First-principles data

Within DFT (LDA), GaBr2I (space group C2/m) (remark: doubtful) is found to have a hole conductivity effective mass (directional harmonic mean) of 1.449 m_0.

WSBr₄ (space group P1̄) (at 0.5 GPa) was studied in rev-vdW-DF2 (remark: doubtful), where its hole conductivity effective mass (directional harmonic mean) equals 1.406 m_0.

Within DFT-r2SCAN, Rb₄HfSe₄ (space group I4̄2m) is found to have a hole conductivity effective mass (directional harmonic mean) of 2.621 m_0.

Within r2SCAN+D3(BJ), C₄H₈N₂O₂S (space group P1̄) (remark: doubtful) is found to have a hole conductivity effective mass (directional harmonic mean) of 3.784 m_0.